Calculated properties

When ordered Si<sub>0.5</sub>Ge<sub>2.5</sub>N<sub>4</sub> [Pm, no. 6] (+3% biaxial strain in the (001) plane) is calculated with PBE, the avg. in-plane stress (+ = tension) is 9.615 GPa.
We ran PBEsol on cubic perovskite RuSrO<sub>3</sub> and found that its ΔH<sub>f</sub> is -1.9 eV per atom.
When ordered NiSe<sub>0.25</sub>Te<sub>0.75</sub> [P-3m1, no. 164] (P-3m1 order with 50% unlike pairs) is calculated with r2SCAN (remark: doubtful: the average over energy may be far from the value at the Fermi level itself, and can even change the other way), the D(E) averaged from about 0.4 eV below to about 0.4 eV above E<sub>F</sub> is 0.644 states/eV per atom.
When KLiH2Se2 [P-4m2] is calculated with RPBE+D3, the ΔH<sub>f</sub> is -0.6 eV per atom.